Simulation summary

Task: estimate the DFT (r2SCAN) result for CaIn₂O₄ (Fd3̄m, #227) (temp. 300 K).
Answer: κ_ph 15 W m⁻¹ K⁻¹, isotope-pure lattice thermal conductivity (LTC) 15 W m⁻¹ K⁻¹, lattice thermal conductivity at a grain size of 100 nm 6.8 W m⁻¹ K⁻¹, phonon thermal diffusivity D_ph 6.2 mm²/s, C_V/V 2.35 MJ/(m³ K) and heat-capacity-weighted anharmonic linewidth-to-frequency ratio in percent 1.6

Task: estimate the r²SCAN+U and HSE06 result for NiCoFeO₄ (Imma, #74).
Answer: largest ω_LO among the polar modes 742 cm⁻¹

Q: What does DFT (r2SCAN) give for GaGeO₃ (P3̄1m, #162) (temp. 300 K)?
A: The median phonon mean free path for heat conduction is 190 nm, the median heat-carrier speed is 3.9 km/s and the median lifetime of heat-carrying phonons is 41 ps.

Task: estimate the r²SCAN+rVV10 result for CsRb₂TlCl₄ (P2/m, #10).
Answer: root-mean-square displacement of Cs along one axis at 298 K 0.178 Å, root-mean-square displacement of Rb along one axis at 298 K 0.180 Å, root-mean-square displacement of Tl along one axis at 298 K 0.195 Å and root-mean-square displacement of Cl along one axis at 298 K 0.195 Å